DFT results

Experimentally, Mn3Zn2O8 (ordered spinel) has a density of 5.06 g/cm³ (X-ray density).
Task: estimate the r2SCAN+U result for Mn<sub>3</sub>Zn<sub>2</sub>O<sub>8</sub> in Pmn2<sub>1</sub>.
Answer: energy above hull 0.0 meV/atom and density 5.33 g/cm³

Q: What does DFT (r2SCAN) give for Sn<sub>4</sub>Cu<sub>2</sub>Y<sub>3</sub> in C2/m?
A: The elastic constant (C46) is 3.1 GPa.

Q: What does DFT (r2SCAN) give for Ta<sub>2</sub>TiGe<sub>2</sub> in P4/mbm?
A: The field gradient Vzz (Ti) is -1.49 ×10²¹ V/m², the field gradient's asymmetry (Ti) is 0.00, the quadrupole coupling size (Ti) is 8.88 MHz, the highest NQR line (Ti) is 1.90 MHz, the field gradient Vzz (Ta) is 4.27 ×10²¹ V/m² and the field gradient's asymmetry (Ta) is 0.94.

Q: What does DFT (r2SCAN) give for Ag<sub>2</sub>Cu<sub>15</sub>Ca<sub>2</sub> in R-3m?
A: The volume is 14 Å³/atom.